{"formula": "Ni₂LaSi₂N", "sg": "I4/mmm", "xc": "r²SCAN", "average partial charge on lanthanum by Bader partitioning [e]": 1.68, "average partial charge on nickel by Bader partitioning [e]": -0.57, "average partial charge on silicon by Bader partitioning [e]": 0.89, "average partial charge on nitrogen by Bader partitioning [e]": -2.31}